r2SCAN+U predicts that TlCu(SO4)2 in No. 147 has a ⟨μ_spin(Cu)⟩ including induced moments of 2 Bohr magnetons.
r2SCAN predicts that DyRu2Ge2 in No. 139 has a nearest-neighbour Ru–Ge distance of 2.42 Å and a nearest-neighbour Dy–Ru distance of 3.23 Å.
r2SCAN+rVV10 predicts that Ba2SiTe2S2 in P21/m has a ∂Eg/∂p of -107 meV/GPa, a calculated dE_g/d ln V of 3.45 eV and a modulus of hydrostatic compression of 32.3 GPa.
r2SCAN gives C9H6BrClS in P21/c an electronic band gap at the r2SCAN level without SOC of 3.27 eV.